DFT results

At the PBE level, Si3C5 [P-43m] shows a min. optical phonon freq. at Γ (imag. as negative) of 386.5 cm⁻¹. At the PBEsol level, cubic BaTiO3 (4 GPa) (remark: doubtful) shows a min. optical phonon freq. at Γ (imag. as negative) of -134.8 cm⁻¹. According to GFN1-xTB (tight binding), C6 Nb1 Si5 [P3m1] has a min. optical phonon freq. at Γ (imag. as negative) of 77.06 cm⁻¹. At the r2SCAN level, Mg1 O2 Zn1 [Cmmm] (-1.6% isotropic strain within the (001) plane) shows a min. optical phonon freq. at Γ (imag. as negative) of 62.60 cm⁻¹. At the r2SCAN level, fluorite-type PtGa2 (-0.8% isotropic strain within the (001) plane) shows a min. optical phonon freq. at Γ (imag. as negative) of 161.3 cm⁻¹. According to PBE+D3(BJ), 1T-SnSe2 [P-3m1] (uniaxially strained by +1.5% along [11-20], zero transverse strain) has a min. optical phonon freq. at Γ (imag. as negative) of 121.8 cm⁻¹. At the PBEsol level, Cu1 La1 O1 Se1 [P4/nmm] (-0.8% isotropic strain within the (001) plane) shows a min. optical phonon freq. at Γ (imag. as negative) of 61.79 cm⁻¹, a mean electronic dielectric constant ε∞ of 8.354 and a directionally averaged long-wavelength refractive index of 2.890. According to PBE, Ca1 Ge1 Mo1 O6 [P312] has a min. optical phonon freq. at Γ (imag. as negative) of -45.16 cm⁻¹.